Computed values

At the DFT-r2SCAN level, an O atom (bonded to 2 In and 1 Zn; 3.94 Å from the defect) at an O vacancy (charge +2; the missing O was bonded to 4 Zn; nearest metals Zn at 2.3 Å, Zn at 2.4 Å, Zn at 2.4 Å, Zn at 3.3 Å and Zn at 3.4 Å) in amorphous InGaZnO₄ (a-InGaZnO₄) (remark: not checked against measurements; a learned potential made the glass; without the cell's charged background, about 0.2 eV higher per unit of positive charge; with the core hole its sign may differ) shows an initial-state O 1s binding-energy shift (relative to its element's mean in the defect-free film) of -0.30 eV and an initial-state O 1s binding-energy shift (relative to the same atom without the defect) of 0.20 eV. At the DFT-r2SCAN level, an O atom (bonded to 2 In and 1 Ga; 2.87 Å from the defect) at an O vacancy holding one H (charge +1; as H on metal; the missing O was bonded to 1 In and 2 Ga; nearest metals Ga at 1.6 Å, Ga at 2.0 Å, In at 2.5 Å, Ga at 3.3 Å and Ga at 3.6 Å) in amorphous In-Ga oxide (In:Ga = 1:5) (remark: not checked against measurements; a learned potential made the glass; without the cell's charged background, about 0.2 eV higher per unit of positive charge; with the core hole its sign may differ) shows an initial-state O 1s binding-energy shift (relative to its element's mean in the defect-free film) of -0.10 eV and an initial-state O 1s binding-energy shift (relative to the same atom without the defect) of 0.20 eV. At the DFT-r2SCAN level, an O atom (bonded to 2 Ga and 1 Zn; 3.88 Å from the defect) at interstitial H (charge +1; as a hydroxyl; nearest metals Ga at 2.3 Å, Zn at 2.5 Å, Zn at 2.5 Å, Ga at 2.9 Å and Ga at 3.1 Å) in amorphous Ga-Zn-O with Ga:Zn = 2:1 (remark: not checked against measurements; a learned potential made the glass; without the cell's charged background, about 0.2 eV higher per unit of positive charge; with the core hole its sign may differ) shows an initial-state O 1s binding-energy shift (relative to its element's mean in the defect-free film) of 0.34 eV and an initial-state O 1s binding-energy shift (relative to the same atom without the defect) of 0.05 eV. At the DFT-r2SCAN level, an O atom (bonded to 2 Ga and 2 Zn; 2.64 Å from the defect) at an O vacancy (charge +2; the missing O was bonded to 2 Ga and 1 Zn; nearest metals Ga at 1.9 Å, Zn at 2.3 Å, Ga at 2.6 Å, Zn at 3.2 Å and Zn at 3.2 Å) in a-In–Ga–Zn–O with cation ratio In:Ga:Zn = 1:2:1 (remark: not checked against measurements; a learned potential made the glass; without the cell's charged background, about 0.2 eV higher per unit of positive charge; with the core hole its sign may differ) shows an initial-state O 1s binding-energy shift (relative to its element's mean in the defect-free film) of 1.28 eV and an initial-state O 1s binding-energy shift (relative to the same atom without the defect) of 0.50 eV. According to DFT-r2SCAN, an O atom (bonded to 3 Ga; 3.74 Å from the defect) at an O vacancy (charge +2; the missing O was bonded to 4 Ga; nearest metals Ga at 2.1 Å, Ga at 2.1 Å, Ga at 2.3 Å, Ga at 2.4 Å and Ga at 3.1 Å) in amorphous Ga2O3 (remark: not checked against measurements; a learned potential made the glass; without the cell's charged background, about 0.2 eV higher per unit of positive charge; with the core hole its sign may differ) has an initial-state O 1s binding-energy shift (relative to its element's mean in the defect-free film) of 0.69 eV and an initial-state O 1s binding-energy shift (relative to the same atom without the defect) of 0.18 eV. At the DFT-r2SCAN level, an O atom (bonded to 2 In and 2 Zn; 3.97 Å from the defect) at interstitial H (charge +1; as a hydroxyl; nearest metals Zn at 2.6 Å, In at 2.6 Å, In at 2.7 Å, In at 2.7 Å and In at 2.8 Å) in a-In–Ga–Zn–O with cation ratio In:Ga:Zn = 5:1:3 (remark: not checked against measurements; a learned potential made the glass; without the cell's charged background, about 0.2 eV higher per unit of positive charge; with the core hole its sign may differ) shows an initial-state O 1s binding-energy shift (relative to its element's mean in the defect-free film) of -0.39 eV and an initial-state O 1s binding-energy shift (relative to the same atom without the defect) of -0.22 eV. According to DFT-r2SCAN, an O atom (bonded to 4 In; 2.39 Å from the defect) at an O vacancy with one H 3.2 Å away (charge -1; as H on metal; the missing O was bonded to 4 In; the metals nearest to the vacant site are In at 1.8 Å, In at 1.8 Å, In at 2.4 Å, In at 3.8 Å and In at 3.8 Å) in amorphous In-Ga-O with In:Ga = 3:1 (remark: not checked against measurements; a learned potential made the glass; metals trap two of the electrons, and in HSE06 such forms are almost never as stable as charge +1; without the cell's charged background, about 0.2 eV higher per unit of positive charge; with the core hole its sign may differ) has an initial-state O 1s binding-energy shift (relative to its element's mean in the defect-free film) of 0.11 eV and an initial-state O 1s binding-energy shift (relative to the same atom without the defect) of 0.23 eV. At the DFT-r2SCAN level, an O atom (bonded to 4 Zn; 3.43 Å from the defect) at an O vacancy with one H 2.8 Å away (charge -1; as H on metal; the missing O was bonded to 2 Ga and 1 Zn; the metals nearest to the vacant site are Ga at 1.5 Å, Zn at 1.9 Å, Ga at 2.1 Å, Zn at 3.3 Å and Ga at 3.4 Å) in amorphous Ga-Zn oxide (Ga:Zn = 1:1) (remark: not checked against measurements; a learned potential made the glass; metals trap two of the electrons; without the cell's charged background, about 0.2 eV higher per unit of positive charge; with the core hole its sign may differ) shows an initial-state O 1s binding-energy shift (relative to its element's mean in the defect-free film) of -0.06 eV and an initial-state O 1s binding-energy shift (relative to the same atom without the defect) of -0.02 eV. According to DFT-r2SCAN, an O atom (bonded to 4 In; 2.96 Å from the defect) at an O vacancy (charge 0; the missing O was bonded to 3 In and 1 Zn; nearest metals In at 2.0 Å, In at 2.2 Å, In at 2.5 Å, Zn at 3.3 Å and In at 3.5 Å) in amorphous In-Zn-O with In:Zn = 5:1 (remark: not checked against measurements; a learned potential made the glass; it may ionize in a larger cell; with the core hole its sign may differ) has an initial-state O 1s binding-energy shift (relative to its element's mean in the defect-free film) of -0.08 eV and an initial-state O 1s binding-energy shift (relative to the same atom without the defect) of 0.12 eV. At the DFT-r2SCAN level, an O atom (bonded to 3 In; to 2 In and 1 Ga without the defect; 2.27 Å from the defect) at an O vacancy (charge 0; the missing O was bonded to 2 In and 2 Ga; nearest metals Ga at 1.7 Å, Ga at 1.8 Å, In at 2.0 Å, In at 2.4 Å and In at 3.5 Å) in a-In–Ga–Zn–O with cation ratio In:Ga:Zn = 3:2:1 (remark: not checked against measurements; a learned potential made the glass; includes a lasting rearrangement of the glass; with the core hole its sign may differ) shows an initial-state O 1s binding-energy shift (relative to its element's mean in the defect-free film) of -0.20 eV and an initial-state O 1s binding-energy shift (relative to the same atom without the defect) of 0.72 eV. At the DFT-r2SCAN level, an O atom (bonded to 4 Zn; 3.66 Å from the defect) at an O vacancy holding two H (charge +2; as one H on metal and a hydroxyl; the missing O was bonded to 1 In and 3 Zn; nearest metals In at 1.9 Å, Zn at 2.2 Å, Zn at 2.2 Å, Zn at 2.3 Å and In at 3.3 Å) in amorphous In-Zn-O with In:Zn = 1:3 (remark: not checked against measurements; a learned potential made the glass; without the cell's charged background, about 0.2 eV higher per unit of positive charge; with the core hole its sign may differ) shows an initial-state O 1s binding-energy shift (relative to its element's mean in the defect-free film) of 0.12 eV and an initial-state O 1s binding-energy shift (relative to the same atom without the defect) of 0.09 eV. At the DFT-r2SCAN level, an O atom (bonded to 2 In, 1 Ga and 1 Zn; 2.74 Å from the defect) at an O vacancy holding one H (charge +1; as H on metal; the missing O was bonded to 1 In, 1 Ga and 1 Zn; nearest metals In at 1.7 Å, Zn at 2.1 Å, Ga at 2.4 Å, In at 3.2 Å and In at 3.4 Å) in a-In–Ga–Zn–O with cation ratio In:Ga:Zn = 2:3:1 (remark: not checked against measurements; a learned potential made the glass; includes a lasting rearrangement of the glass; without the cell's charged background, about 0.2 eV higher per unit of positive charge; with the core hole its sign may differ) shows an initial-state O 1s binding-energy shift (relative to its element's mean in the defect-free film) of -0.32 eV and an initial-state O 1s binding-energy shift (relative to the same atom without the defect) of 0.06 eV. According to DFT-r2SCAN, an O atom (bonded to 3 In; 3.41 Å from the defect) at interstitial H (charge -1; as H on metal; nearest metals In at 1.8 Å, In at 1.9 Å, In at 3.0 Å, In at 3.4 Å and Zn at 3.7 Å) in amorphous In-Zn-O with In:Zn = 2:1 (remark: not checked against measurements; a learned potential made the glass; usually not the lowest form at this charge; includes a lasting rearrangement of the glass; without the cell's charged background, about 0.2 eV higher per unit of positive charge; with the core hole its sign may differ) has an initial-state O 1s binding-energy shift (relative to its element's mean in the defect-free film) of 0.03 eV and an initial-state O 1s binding-energy shift (relative to the same atom without the defect) of 0.29 eV. At the DFT-r2SCAN level, an O atom (bonded to 2 In and 2 Ga; 3.91 Å from the defect) at an O vacancy holding two H (charge +2; as one H on metal and a hydroxyl; the missing O was bonded to 4 In; nearest metals In at 2.1 Å, In at 2.2 Å, In at 2.5 Å, In at 2.6 Å and Ga at 3.6 Å) in amorphous In-Ga-O with In:Ga = 2:1 (remark: not checked against measurements; a learned potential made the glass; without the cell's charged background, about 0.2 eV higher per unit of positive charge; with the core hole its sign may differ) shows an initial-state O 1s binding-energy shift (relative to its element's mean in the defect-free film) of 0.69 eV and an initial-state O 1s binding-energy shift (relative to the same atom without the defect) of 0.20 eV. According to DFT-r2SCAN, an O atom (bonded to 2 In and 2 Zn; 3.95 Å from the defect) at an O vacancy (charge +2; the missing O was bonded to 5 Zn; nearest metals Zn at 2.0 Å, Zn at 2.1 Å, Zn at 2.1 Å, Zn at 2.5 Å and Zn at 2.5 Å) in amorphous In-Zn oxide (In:Zn = 1:2) (remark: not checked against measurements; a learned potential made the glass; includes a lasting rearrangement of the glass; without the cell's charged background, about 0.2 eV higher per unit of positive charge; with the core hole its sign may differ) has an initial-state O 1s binding-energy shift (relative to its element's mean in the defect-free film) of 0.09 eV and an initial-state O 1s binding-energy shift (relative to the same atom without the defect) of -0.15 eV. According to DFT-r2SCAN, an O atom (bonded to 2 Ga and 1 Zn; 2.54 Å from the defect) at an O vacancy holding one H (charge -1; as H on metal; the missing O was bonded to 3 Ga and 1 Zn; nearest metals Ga at 1.5 Å, Ga at 1.8 Å, Zn at 2.2 Å, Ga at 2.4 Å and Zn at 3.4 Å) in a-In–Ga–Zn–O with cation ratio In:Ga:Zn = 1:4:1 (remark: not checked against measurements; a learned potential made the glass; it may ionize in a larger cell; metals trap two of the electrons, and in HSE06 such forms are almost never as stable as charge +1; without the cell's charged background, about 0.2 eV higher per unit of positive charge; with the core hole its sign may differ) has an initial-state O 1s binding-energy shift (relative to its element's mean in the defect-free film) of 0.08 eV and an initial-state O 1s binding-energy shift (relative to the same atom without the defect) of 0.17 eV. According to DFT-r2SCAN, an O atom (bonded to 3 In and 1 Zn; 3.91 Å from the defect) at an O vacancy holding one H (charge -1; as H on metal; the missing O was bonded to 3 In and 1 Zn; nearest metals In at 2.0 Å, Zn at 2.2 Å, In at 2.3 Å, In at 2.3 Å and Ga at 3.0 Å) in a-In–Ga–Zn–O with cation ratio In:Ga:Zn = 3:1:1 (remark: not checked against measurements; a learned potential made the glass; it may ionize in a larger cell; metals trap two of the electrons, and in HSE06 such forms are almost never as stable as charge +1; includes a lasting rearrangement of the glass; without the cell's charged background, about 0.2 eV higher per unit of positive charge; with the core hole its sign may differ) has an initial-state O 1s binding-energy shift (relative to its element's mean in the defect-free film) of -0.32 eV and an initial-state O 1s binding-energy shift (relative to the same atom without the defect) of -0.11 eV. According to DFT-r2SCAN, an O atom (bonded to 2 In and 1 Ga; 3.56 Å from the defect) at an O vacancy (charge 0; the missing O was bonded to 2 In and 1 Ga; nearest metals In at 1.8 Å, Ga at 1.8 Å, In at 2.5 Å, Ga at 3.6 Å and Ga at 3.6 Å) in amorphous In-Ga oxide (In:Ga = 1:2) (remark: not checked against measurements; a learned potential made the glass; with the core hole its sign may differ) has an initial-state O 1s binding-energy shift (relative to its element's mean in the defect-free film) of -0.14 eV and an initial-state O 1s binding-energy shift (relative to the same atom without the defect) of -0.01 eV. At the DFT-r2SCAN level, an O atom (bonded to 4 In; to 3 In without the defect; 3.79 Å from the defect) at interstitial H (charge +1; as a hydroxyl; nearest metals Zn at 2.3 Å, Ga at 2.5 Å, In at 2.6 Å, In at 3.4 Å and In at 3.4 Å) in a-In–Ga–Zn–O with cation ratio In:Ga:Zn = 4:1:1 (remark: not checked against measurements; a learned potential made the glass; includes a lasting rearrangement of the glass; without the cell's charged background, about 0.2 eV higher per unit of positive charge; with the core hole its sign may differ) shows an initial-state O 1s binding-energy shift (relative to its element's mean in the defect-free film) of 0.35 eV and an initial-state O 1s binding-energy shift (relative to the same atom without the defect) of 0.43 eV. According to DFT-r2SCAN, an O atom (bonded to 3 In; 3.71 Å from the defect) at interstitial H (charge -1; as a hydroxyl; nearest metals Zn at 2.6 Å, Zn at 2.6 Å, In at 2.7 Å, In at 2.7 Å and Zn at 3.0 Å) in amorphous In-Zn oxide (In:Zn = 1:1) (remark: not checked against measurements; a learned potential made the glass; it may ionize in a larger cell; metals trap two of the electrons, and in HSE06 such forms are almost never as stable as charge +1; includes a lasting rearrangement of the glass; without the cell's charged background, about 0.2 eV higher per unit of positive charge; with the core hole its sign may differ) has an initial-state O 1s binding-energy shift (relative to its element's mean in the defect-free film) of -0.38 eV and an initial-state O 1s binding-energy shift (relative to the same atom without the defect) of -0.31 eV. According to DFT-r2SCAN, an O atom (bonded to 3 In; 3.06 Å from the defect) at interstitial H (charge -1; as a hydroxyl; nearest metals Zn at 2.6 Å, In at 2.6 Å, In at 2.9 Å, In at 2.9 Å and In at 3.0 Å) in a-In–Ga–Zn–O with cation ratio In:Ga:Zn = 2:1:2 (remark: not checked against measurements; a learned potential made the glass; it may ionize in a larger cell; metals trap two of the electrons, and in HSE06 such forms are almost never as stable as charge +1; without the cell's charged background, about 0.2 eV higher per unit of positive charge; with the core hole its sign may differ) has an initial-state O 1s binding-energy shift (relative to its element's mean in the defect-free film) of -0.24 eV and an initial-state O 1s binding-energy shift (relative to the same atom without the defect) of -0.08 eV. According to DFT-r2SCAN, an O atom (bonded to 2 In and 1 Ga; 3.13 Å from the defect) at an O vacancy with one H 2.4 Å away (charge -1; as H on metal; the missing O was bonded to 1 In, 1 Ga and 2 Zn; the metals nearest to the vacant site are Zn at 1.5 Å, Zn at 1.6 Å, In at 2.0 Å, Ga at 3.0 Å and Ga at 3.6 Å) in a-In–Ga–Zn–O with cation ratio In:Ga:Zn = 1:1:2 (remark: not checked against measurements; a learned potential made the glass; it may ionize in a larger cell; metals trap two of the electrons, and in HSE06 such forms are almost never as stable as charge +1; includes a lasting rearrangement of the glass; without the cell's charged background, about 0.2 eV higher per unit of positive charge; with the core hole its sign may differ) has an initial-state O 1s binding-energy shift (relative to its element's mean in the defect-free film) of 0.13 eV and an initial-state O 1s binding-energy shift (relative to the same atom without the defect) of -0.10 eV. According to DFT-r2SCAN, an O atom (bonded to 2 Ga and 2 Zn; 3.19 Å from the defect) at an O vacancy (charge 0; the missing O was bonded to 1 Ga and 2 Zn; nearest metals Ga at 1.5 Å, Zn at 1.5 Å, Zn at 2.2 Å, Zn at 3.2 Å and Zn at 3.6 Å) in amorphous Ga-Zn-O with Ga:Zn = 1:5 (remark: not checked against measurements; a learned potential made the glass; with the core hole its sign may differ) has an initial-state O 1s binding-energy shift (relative to its element's mean in the defect-free film) of 0.47 eV and an initial-state O 1s binding-energy shift (relative to the same atom without the defect) of -0.29 eV. At the DFT-r2SCAN level, an O atom (bonded to 3 In and 1 Ga; 3.32 Å from the defect) at interstitial H (charge +1; as a hydroxyl; nearest metals Zn at 2.5 Å, In at 2.5 Å, In at 2.8 Å, In at 2.9 Å and Ga at 2.9 Å) in a-In–Ga–Zn–O with cation ratio In:Ga:Zn = 3:1:2 (remark: not checked against measurements; a learned potential made the glass; without the cell's charged background, about 0.2 eV higher per unit of positive charge; with the core hole its sign may differ) shows an initial-state O 1s binding-energy shift (relative to its element's mean in the defect-free film) of 0.80 eV and an initial-state O 1s binding-energy shift (relative to the same atom without the defect) of 0.11 eV.